Computed values

scalar-relativistic LDA predicts that an isolated pair of neutral Al and Mo atoms (lowest electronic state found, classical scattering by the repulsive part of the potential, by centre-of-mass energy) (remark: not checked against measurements) has a momentum-transport cross section for collisions at 100 eV of 3.68 Å², a momentum-transport cross section for collisions at 300 eV of 2.17 Å², a momentum-transport cross section for collisions at 1000 eV of 1.05 Å² and a momentum-transport cross section for collisions at 3000 eV of 0.499 Å².

harmonic transition-state theory on RPBE//rev-vdW-DF2 predicts that the CH2CNC* fragmentation step giving CH2C* + CN* on an Ir(111) slab has a 200 °C forward rate constant, log10(k/s⁻¹) of 7.3, a 300 °C forward rate constant, log10(k/s⁻¹) of 8.4, a 400 °C forward rate constant, log10(k/s⁻¹) of 9.2 and a log10 kb (s⁻¹ per site, unit coverages) at 300 °C of 2.0.

optB88-vdW//rev-vdW-DF2 gives *IrHF5 → *IrF5 + *H on the Al/Ir-terminated IrAl(110) facet (remark: the same calculation in rev-vdW-DF2 missed its lab check) an Ea from the adsorbed reactant of 0.03 eV.

TASK gives interstitial carbon close to the interface of SiO2 with the (1-100) face of 4H-SiC (in amorphous SiO2, 5.7 Å from interface 1, coordinated by 1 O and 1 Si in charge state +2 and by 1 O and 2 Si in charge state -2) (remark: one site in one model; shallow levels aren't counted; includes a wider rearrangement of the stack) a stable charge state at the VBM of 4H-SiC of 2 e and an equilibrium charge state at EF = EC in 4H-SiC of -1 e.

r2SCAN+rVV10 predicts that the reaction Al(OCH3)3* + 3 H* (on O) → Al vacancy holding 3 H + Al(OCH3)3(g) at a top Al atom (originally bonded to 3 O) on adsorbate-free α-Al2O3(0001) (simulation cell with a 1.37 nm² cross-section parallel to the surface) (remark: not checked against measurements) has a desorption energy of the volatile etch product of 6.31 eV.

harmonic transition-state theory on optB88-vdW//rev-vdW-DF2 predicts that *CH3CN → *CH2CN + *H on the Ni/Si-terminated NiSi(111) facet (remark: the same calculation in rev-vdW-DF2 missed its lab check on barriers) has a 200 °C forward rate constant, log10(k/s⁻¹) of 1.6, a 300 °C forward rate constant, log10(k/s⁻¹) of 3.5, a 400 °C forward rate constant, log10(k/s⁻¹) of 4.9, a log10 kb (s⁻¹ per site, unit coverages) at 300 °C of 2.0 and a log10 of the reaction probability per incident gas molecule at 300 °C of 0.0.

r2SCAN+rVV10 predicts that the reaction Si2H6(g) → SiH3* + SiH3* (dissociative adsorption) at the two atoms of one dimer (bare Si and bare Si) on otherwise hydrogen-terminated silicon (001)-(2×1) with one gallium atom in the nearest equivalent top site not bonded to the reaction site (H-free Ga, 2.36 nm² cell) has a ZPE contribution to the surface reaction barrier Ea, referenced to the adsorbed reactant of -0.05 eV, a zero-point vibrational contribution to the energy of the activated complex, relative to the separated reactants of -0.04 eV, a zero-point vibrational energy (ZPVE) correction to the adsorption energy of the reactant before it reacts of 0.01 eV and a ZPE contribution to the overall reaction energy, from the separated reactants to the product of 0.04 eV.

HSE06-D3(BJ)//r2SCAN+rVV10 predicts that the reaction Cl* + H* → HCl(g) (recombinative desorption) at neighbouring atoms of two dimers in one row (Si-Cl and Si-H) on otherwise clean Ge(001)-2×1, with its top layer of Si (2.56 nm² cell) (remark: r2SCAN+rVV10 missed its lab check on barriers; a state with two lone dangling bonds may have a lower, spin-polarized form; the saddle may be that of another motion) has an E_act of 2.30 eV, a barrier for the back reaction of the adsorbed products of 0.03 eV and an energetic span δE, max(Ej − Ei) with state j after state i, desorption included of 2.67 eV.

RPBE//rev-vdW-DF2 predicts that CHC/Mo(321) (remark: the same calculation in rev-vdW-DF2 missed its lab check) has a formation energy ΔEf with respect to gaseous CH4 and H2 of 1.88 eV.

LC-ωPBE-D3(BJ)/SMD//B3LYP-D4 gives the aqueous cleavage of the Si-O bond of Si(OH)-O at a bridgehead of the cage Si(OSiH2O)3SiH (a cluster model of SiO2) by acid hydrolysis with H3O⁺ (3 extra explicit H2O, [etchant] = 1 M, associative pathway) (remark: this method missed its lab check; probably too high, as the hydronium must stay beside the bond) a Gibbs energy change ΔG for forming the prereaction complex from the separated reactants at 25 °C of 41.3 kJ/mol, a G(TS1) − G(separated reactants) for Si–O bond formation with H transfer at 25 °C of 87.2 kJ/mol, a ΔG for forming the first intermediate, an adduct, from the separate reactants at 25 °C of 82.2 kJ/mol, a Gibbs free energy of the second transition state (H transfer) relative to the separated reactants at 25 °C of 87.3 kJ/mol, a Gibbs free energy of the second intermediate (adduct) relative to the separated reactants at 25 °C of 79.7 kJ/mol and a TS3 free energy vs. free reactants (H transfer with Si-O bond rupture, 25 °C) of 88.9 kJ/mol.

one-shot HSE06 on r2SCAN+rVV10 orbitals and geometries predicts that c-CeO2(100) (fluorite, Fm-3m, free-standing slab, 6 cation layers) (after adsorption of 3 H2O per 29 Å² on each of the two surfaces) (remark: not checked against measurements) has an energy relative to the bulk cubic (fluorite, Fm-3m) phase and free H2O at 0 K of -52.6 meV per cation.

HSE06 on r2SCAN+rVV10 geometries predicts that Ge-substituted ZrO2 with the tetragonal P42/nmc structure and an Ge cation fraction of 9.38% (no applied stress, one SQS realization with cell contents Zr29Ge3O64) (remark: not checked against measurements; the polar phase is strongly distorted) has a highest occupied electronic level measured from that of the polar Pca2_1 structure, with energies lined up at the anions of -0.03 eV and a conduction band minimum relative to that of the polar Pca21 phase (aligned at the anions) of 0.17 eV.

LDA gives parallel-stacked bilayer BN (Ab Bc registry) (in-plane lattice strained +1% along both axes, site letters run upward, cations lowercase and anions uppercase) (remark: not checked against measurements) a van der Waals gap (distance between facing atomic planes) of 3.221 Å, a change in electrostatic potential from the bottom vacuum to the top vacuum of 159.6 mV, an ω_shear (rigid layers) of 37.9 1/cm, a wavenumber of the rigid-layer breathing mode of 82.2 1/cm and a ⟨φ⟩_top − ⟨φ⟩_bottom (layer averages of the electrostatic potential at the atoms) of 155.2 mV.

r2SCAN + T-matrix and Boltzmann transport gives In at a substitutional site in diamond-cubic Ge [Fd-3m, cubic] (1×10²⁰ cm⁻³ of defects in the -1 charge state, neglecting phonon-carrier scattering) (remark: this method missed its lab check on dopants that give free carriers) a mean phonon-defect scattering rate τ⁻¹ at a frequency of 0.5 THz of 0.016 ns⁻¹, a mean phonon-defect scattering rate τ⁻¹ at a frequency of 1 THz of 0.34 ns⁻¹, a mean phonon-defect scattering rate τ⁻¹ at a frequency of 1.5 THz of 5.3 ns⁻¹, a mean phonon-defect scattering rate τ⁻¹ at a frequency of 2 THz of 87 ns⁻¹, a mean phonon-defect scattering rate τ⁻¹ at a frequency of 3 THz of 39 ns⁻¹ and a mean phonon-defect scattering rate τ⁻¹ at a frequency of 4 THz of 6.5 ns⁻¹.

DD-r2SCAN predicts that a Ga-site vacancy complexed with P-site O in zinc-blende GaP [F-43m, cubic] (global-minimum configuration found for each charge state) (remark: not checked against measurements) has a lowest principal value of the defect elastic dipole, q = -1, Fermi energy at the valence-band maximum (expansion positive) of -19.2 eV, an intermediate principal value of the elastic dipole tensor (positive = expansive) for charge state -1, Fermi level at the VBM of -13.7 eV and an elastic dipole tensor, max. principal value (q = -1, EF at VBM, > 0 for expansion) of -5.0 eV.

ωB97M-V/SMD//B3LYP-D4 gives the attack of OH⁻ in water that breaks the Si-Si dimer bond (Si(OH)-Si) of a nine-atom Si(100) cage capped with H (a silicon cluster model) (3 additional explicit water molecules, 1 M etchant, direct pathway without adduct formation) (remark: this method missed its lab check) an Eel(reactant complex) − Eel(separated reactants) of -83.3 kJ/mol, an electronic energy of the first transition state relative to the separated reactants (Si-O forms and Si-Si breaks) of -17.3 kJ/mol, an electronic energy of the post-cleavage intermediate (new group on the central atom) minus the sum of the electronic energies of the isolated reactants of -104.9 kJ/mol, a ΔE_elec of the H-transfer transition state TS2 vs. separated reactants of -72.3 kJ/mol and a product complex (PC) electronic energy relative to infinitely separated reactants of -159.9 kJ/mol.

r2SCAN predicts that an In atom (neighbours O at 2.02, 2.06, 2.07 and 2.09 Å; nearest metal Zn at 3.16 Å; 2.63 Å from the defect) at an O vacancy (charge +1; the missing O was bonded to 2 In and 2 Zn; nearest metals In at 1.8 Å, Zn at 2.3 Å, Zn at 2.6 Å, In at 2.6 Å and Zn at 3.3 Å) in amorphous In-Zn-O with In:Zn = 2:1 (remark: a learned potential made the glass; it may ionize in a larger cell; this form is never the stable one in HSE06) has a local s spin magnetization inside the PAW sphere of -0.001 electrons, a spin-up minus spin-down p occupancy of the atom's PAW sphere of -0.002 electrons and a net spin of d character in the atom's projector augmented-wave sphere of 0.000 electrons.

B2GP-PLYP-D3(BJ)//ωB97X-D3(BJ) predicts that electron-impact ion-pair formation from gas-phase SiOCl giving SiO⁺ and Cl⁻ (remark: not checked against measurements) has a thermochemical threshold at 0 K of 9.94 eV.

transition-state theory on HSE06-D3(BJ)//r2SCAN+rVV10 predicts that H2 adsorbed on a full inhibitor layer of octylphosphonic acid (bound by OctPO3H2 + OH* → PC8H18O3* + H2O; 0.7 per nm²) on methylated a-SiO2 (SiOCH model) with 2.8 Si-CH3 and 1.4 OH per nm² (1.45 nm² surface unit cell, gas-phase pressure of 10 Pa) (remark: r2SCAN+rVV10 missed its lab check on layers' densities and losses; one patch of a glass that a learned potential made; the slab may have a lower form) has a log10 θeq of the intact molecule at 250 °C, neglecting reactions of -7.0.

transition-state theory with Eckart tunneling on PW6B95-D3(BJ)//ωB97X-D3(BJ) predicts that the homogeneous gas-phase silylation step AlH(CH3)2 + Si2Cl6 → AlH(SiCl3)(CH3) + SiCl3CH3 (remark: not checked against measurements) has a log10(k∞/cm³ molecule⁻¹ s⁻¹) at 100 °C of -27.5, a log10(k∞/cm³ molecule⁻¹ s⁻¹) at 200 °C of -25.0, a log10(k∞/cm³ molecule⁻¹ s⁻¹) at 300 °C of -23.3 and a log10(k∞/cm³ molecule⁻¹ s⁻¹) at 400 °C of -22.1.

LAK ΔSCF on r2SCAN geometries predicts that an O atom (neighbours Ga at 1.86 Å (which has 4 O), Zn at 2.03 Å (4 O), Zn at 2.07 Å (4 O), In at 2.30 Å (4 O); 2.62 Å from the defect) at an O vacancy (charge 0; the missing O was bonded to 1 In, 1 Ga and 2 Zn; nearest metals Ga at 1.6 Å, In at 1.7 Å, Zn at 2.4 Å, Zn at 2.5 Å and Zn at 3.5 Å) in non-crystalline In–Ga–Zn oxide with [In]:[Ga]:[Zn] = 4:1:1 (remark: not checked against measurements; a learned potential made the glass) has an oxygen 1s core-level binding energy minus its mean value in the film without defects of 0.42 eV.

optB88-vdW//rev-vdW-DF2 predicts that the ligand dissociation Al(N(CH3)2)2F(ad) → Al(N(CH3)2)F(ad) + N(CH3)2(ad) on Al3Ta(110) (Al-terminated) (remark: this method puts whole depositions too far uphill) has a surface reaction energy ΔE, each adsorbate in its own cell of 0.51 eV.

ωB97M-V/SMD//B3LYP-D4 predicts that the second intermediate in the aqueous cleavage of the Ge-Si bond of Ge(SiH3)(OH)2-SiH3 (a cluster model of SiGe) by F⁻ (3 further explicit waters, etchant at 1 mol/L, associative path; at this point: with the bond broken and a new group on the center) has a central Ge atomic charge (IAO) of 1.34 e, an IAO charge on the leaving Si of -0.27 e and a Wiberg index of the Ge–F bond just formed of 0.55.

ωB97M-V//ωB97X-D3(BJ) gives gaseous SnHBr2 (name: dibromohydridotin) an E(cation//cation) − E(cation//neutral) of -0.95 eV and an anion relaxation energy (E_relaxed − E_neutral geometry) of -0.72 eV.